Task: estimate the r2SCAN+SOC result for Mg3ZnPo4 [P-43m].
Answer: spin splitting of the valence band 0.00 meV and spin-orbit-induced spin splitting in the conduction band 0.00 meV

Q: What does r2SCAN+SOC give for LiRh(SO4)2 [C2/m]?
A: The spin splitting of the valence band is 0.00 meV, the VB spin-splitting coefficient α is 0.00 eV Å, the spin-orbit-induced spin splitting in the conduction band is 0.00 meV and the spin-splitting coefficient αCB is 0.00 eV Å.

Task: estimate the r2SCAN+SOC result for LuTiO3Cl [C2/m].
Answer: spin splitting of the valence band 0.00 meV, VB spin-splitting coefficient α 0.00 eV Å, spin-orbit-induced spin splitting in the conduction band 0.00 meV and spin-splitting coefficient αCB 0.00 eV Å

Q: What does r2SCAN+SOC give for Rb3Ta3O6(BO3)2 [P-62m]?
A: The spin splitting of the valence band is 0.00 meV and the spin-orbit-induced spin splitting in the conduction band is 0.00 meV.

Task: estimate the r2SCAN+SOC result for NaYGe2O6 [C2/c].
Answer: spin splitting of the valence band 0.00 meV, VB spin-splitting coefficient α 0.00 eV Å, spin-orbit-induced spin splitting in the conduction band 0.00 meV and spin-splitting coefficient αCB 0.00 eV Å

Q: What does r2SCAN+SOC give for the magnesium osmium hydride Mg2OsH6 [Fm-3m]?
A: The spin splitting of the valence band is 0.00 meV, the VB spin-splitting coefficient α is 0.00 eV Å, the spin-orbit-induced spin splitting in the conduction band is 0.00 meV and the spin-splitting coefficient αCB is 0.00 eV Å.

Task: estimate the r2SCAN+SOC result for the sodium beryllium chloride NaBeCl3 [P-1].
Answer: spin splitting of the valence band 0.00 meV, VB spin-splitting coefficient α 0.00 eV Å, spin-orbit-induced spin splitting in the conduction band 0.00 meV and spin-splitting coefficient αCB 0.00 eV Å

Q: What does r2SCAN+SOC give for C6H3Br3N2 [Pca21]?
A: The spin splitting of the valence band is 3 meV and the spin-orbit-induced spin splitting in the conduction band is 0.00 meV.

Q: What does r2SCAN+SOC give for BaNiC2 [Amm2]?
A: The spin splitting of the valence band is 120 meV and the spin-orbit-induced spin splitting in the conduction band is 36 meV.

Task: estimate the r2SCAN+SOC result for C11H12Cl2N2OS [P-1].
Answer: spin splitting of the valence band 0.00 meV, VB spin-splitting coefficient α 0.00 eV Å, spin-orbit-induced spin splitting in the conduction band 0.00 meV and spin-splitting coefficient αCB 0.00 eV Å

Task: estimate the r2SCAN+SOC result for BaAu2GeTe2S2 [C2].
Answer: spin splitting of the valence band 98 meV, VB spin-splitting coefficient α 0.24 eV Å, spin-orbit-induced spin splitting in the conduction band 43 meV and spin-splitting coefficient αCB 0.38 eV Å

Q: What does r2SCAN+SOC give for PbHBrF2 [P21/m]?
A: The spin splitting of the valence band is 0.00 meV, the VB spin-splitting coefficient α is 0.00 eV Å, the spin-orbit-induced spin splitting in the conduction band is 0.00 meV and the spin-splitting coefficient αCB is 0.00 eV Å.

Task: estimate the r2SCAN+SOC result for TlP2IO8 [C2/m].
Answer: spin splitting of the valence band 0.00 meV, VB spin-splitting coefficient α 0.00 eV Å, spin-orbit-induced spin splitting in the conduction band 0.00 meV and spin-splitting coefficient αCB 0.00 eV Å

Task: estimate the r2SCAN+SOC result for C14H13N3O [P21].
Answer: spin splitting of the valence band 0.00 meV and spin-orbit-induced spin splitting in the conduction band 0.00 meV

Task: estimate the r2SCAN+SOC result for Th3As2N2 [C2/m].
Answer: spin splitting of the valence band 0.00 meV, VB spin-splitting coefficient α 0.00 eV Å, spin-orbit-induced spin splitting in the conduction band 0.00 meV and spin-splitting coefficient αCB 0.00 eV Å

Q: What does r2SCAN+SOC give for the barium indium phosphide BaIn2P2 [P21/c]?
A: The spin splitting of the valence band is 0.00 meV, the VB spin-splitting coefficient α is 0.00 eV Å, the spin-orbit-induced spin splitting in the conduction band is 0.00 meV and the spin-splitting coefficient αCB is 0.00 eV Å.

Q: What does r2SCAN+SOC give for Tl4InSbCl12 [P4/mmm]?
A: The spin splitting of the valence band is 0.00 meV, the VB spin-splitting coefficient α is 0.00 eV Å, the spin-orbit-induced spin splitting in the conduction band is 0.00 meV and the spin-splitting coefficient αCB is 0.00 eV Å.

Q: What does r2SCAN+SOC give for the rubidium yttrium scandium telluride Rb3Y2ScTe6 [C2/m]?
A: The spin splitting of the valence band is 0.00 meV, the VB spin-splitting coefficient α is 0.00 eV Å, the spin-orbit-induced spin splitting in the conduction band is 0.00 meV and the spin-splitting coefficient αCB is 0.00 eV Å.

Q: What does r2SCAN+SOC give for SrCa2V2O8 [R-3]?
A: The spin splitting of the valence band is 0.00 meV, the VB spin-splitting coefficient α is 0.00 eV Å, the spin-orbit-induced spin splitting in the conduction band is 0.00 meV and the spin-splitting coefficient αCB is 0.00 eV Å.

Q: What does r2SCAN+SOC give for CaGe3S4 [Pm]?
A: The spin splitting of the valence band is 4 meV, the spin-orbit-induced spin splitting in the conduction band is 6 meV and the spin-splitting coefficient αCB is 0.26 eV Å.

Q: What does r2SCAN+SOC give for Bi3AsS6 [P21/m]?
A: The spin splitting of the valence band is 0.00 meV, the VB spin-splitting coefficient α is 0.00 eV Å, the spin-orbit-induced spin splitting in the conduction band is 0.00 meV and the spin-splitting coefficient αCB is 0.00 eV Å.

Q: What does r2SCAN+SOC give for the cadmium indium bromide CdIn2Br4 [Pbam]?
A: The spin splitting of the valence band is 0.00 meV, the VB spin-splitting coefficient α is 0.00 eV Å, the spin-orbit-induced spin splitting in the conduction band is 0.00 meV and the spin-splitting coefficient αCB is 0.00 eV Å.

Task: estimate the r2SCAN+SOC result for NaBaP3O9 [P212121].
Answer: spin splitting of the valence band 1 meV and spin-orbit-induced spin splitting in the conduction band 0.00 meV

Q: What does r2SCAN+SOC give for BaCa(CO3)2 [P321]?
A: The spin splitting of the valence band is 0.00 meV and the spin-orbit-induced spin splitting in the conduction band is 0.00 meV.

Task: estimate the r2SCAN+SOC result for the strontium tin oxide Sr2Sn3O8 [C2/m].
Answer: spin splitting of the valence band 0.00 meV, VB spin-splitting coefficient α 0.00 eV Å, spin-orbit-induced spin splitting in the conduction band 0.00 meV and spin-splitting coefficient αCB 0.00 eV Å

Q: What does r2SCAN+SOC give for the cesium silver bromide Cs2Ag3Br5 [C2/m]?
A: The spin splitting of the valence band is 0.00 meV, the VB spin-splitting coefficient α is 0.00 eV Å, the spin-orbit-induced spin splitting in the conduction band is 0.00 meV and the spin-splitting coefficient αCB is 0.00 eV Å.

Task: estimate the r2SCAN+SOC result for the sodium lithium cerium chloride NaLiCeCl6 [P-31c].
Answer: spin splitting of the valence band 0.00 meV, VB spin-splitting coefficient α 0.00 eV Å, spin-orbit-induced spin splitting in the conduction band 0.00 meV and spin-splitting coefficient αCB 0.00 eV Å

Q: What does r2SCAN+SOC give for C9H14N2O2S [P-1]?
A: The spin splitting of the valence band is 0.00 meV, the VB spin-splitting coefficient α is 0.00 eV Å, the spin-orbit-induced spin splitting in the conduction band is 0.00 meV and the spin-splitting coefficient αCB is 0.00 eV Å.

Task: estimate the r2SCAN+SOC result for Li8ThSe6 [R-3].
Answer: spin splitting of the valence band 0.00 meV, VB spin-splitting coefficient α 0.00 eV Å, spin-orbit-induced spin splitting in the conduction band 0.00 meV and spin-splitting coefficient αCB 0.00 eV Å

Q: What does r2SCAN+SOC give for ordered K1.5Na0.5PbO3 [C2/m]?
A: The spin splitting of the valence band is 0.00 meV, the VB spin-splitting coefficient α is 0.00 eV Å, the spin-orbit-induced spin splitting in the conduction band is 0.00 meV and the spin-splitting coefficient αCB is 0.00 eV Å.

Task: estimate the r2SCAN+SOC result for TlCdTeCl [P3m1].
Answer: spin splitting of the valence band 17 meV, spin-orbit-induced spin splitting in the conduction band 22 meV and spin-splitting coefficient αCB 0.69 eV Å

Q: What does r2SCAN+SOC give for the strontium calcium gold arsenide SrCaAuAs [F-43m]?
A: The spin splitting of the valence band is 0.00 meV, the VB spin-splitting coefficient α is 0.38 eV Å, the spin-orbit-induced spin splitting in the conduction band is 31 meV and the spin-splitting coefficient αCB is 1.1 eV Å.